First-principles data

Q: What does DFT (r2SCAN) give for Ir self-diffusion along the Σ5 (001) twist grain boundary in fcc Ir (remark: this method missed its lab check)?
A: The activation energy including any defect formation (along [310]) is 2.27 eV and the activation energy including any defect formation (along [-130]) is 2.27 eV.

Q: What does RPBE give for O diffusion along the fcc Rh Σ3[1$\bar{1}$0](111) STGB (remark: the same calculation in r2SCAN missed its lab check)?
A: The activation energy including any defect formation (along [1-10]) is 1.24 eV, the activation energy including any defect formation (along [11-2]) is 1.24 eV, the activation energy in the easiest direction minus the bulk's is -0.09 eV and the activation energy in the easiest direction minus the bulk's, plus the segregation energy is -0.12 eV.

Task: estimate the RPBE result for As grain-boundary diffusion in fcc Cu along the Σ5 (210)[001] symmetric tilt boundary (remark: the same calculation in r2SCAN missed its lab check).
Answer: activation energy including any defect formation (along [001]) 0.82 eV

Task: estimate the RPBE result for grain-boundary self-diffusion of Au along the Σ5 (310)[001] STGB in fcc Au (remark: the same calculation in r2SCAN missed its lab check; may depend on the cell's width).
Answer: activation energy including any defect formation (along [1-30]) 0.43 eV and activation energy in the easiest direction minus the bulk's -0.44 eV

Task: estimate the RPBE result for O diffusion along the symmetric tilt grain boundary of hcp Ru with boundary plane (10$\bar{1}$1) and tilt axis [1$\bar{2}$10] (remark: the same calculation in r2SCAN missed its lab check).
Answer: activation energy including any defect formation (along [1-210]) 0.83 eV, activation energy including any defect formation (along [10-1-2]) 1.65 eV, activation energy in the easiest direction minus the bulk's -0.15 eV and activation energy in the easiest direction minus the bulk's, plus the segregation energy -0.93 eV

Q: What does RPBE give for Al self-diffusion along the Σ11 (113)[1-10] symmetric tilt grain boundary in fcc Al (remark: the same calculation in r2SCAN missed its lab check)?
A: The activation energy including any defect formation (along [1-10]) is 0.77 eV and the activation energy including any defect formation (along [33-2]) is 1.12 eV.

Task: estimate the DFT (r2SCAN) result for Cl diffusion in bulk bcc W (remark: this method missed its lab check).
Answer: activation energy including any defect formation 3.98 eV